α-cristobalite SiO2(101) with 4.9 single silanols per nm², reaction O-Ta(NMe2)4* + N2H4 → O-Ta(NMe2)3(NHNH2)* + HNMe2 (co-reactant's ligand exchange; following O-H* + Ta(NMe2)5 → O-Ta(NMe2)4* + HNMe2; the grafted Ta is bonded to one O of the surface), 1.63 nm² cell by r2SCAN+rVV10 (remark: the saddle covers only a later part of the step) -> Ta-N distance at the transition state (a bond that the reaction forms) 2.25 Å, H-O distance at the transition state (a bond that the reaction forms) 1.28 Å, H-N distance at the transition state (a bond that the reaction forms) 1.02 Å, N-H distance at the transition state (a bond that the reaction breaks) 1.21 Å, O-H distance at the transition state (a bond that the reaction breaks) 4.06 Å, Ta-N distance at the transition state (a bond that the reaction breaks) 2.44 Å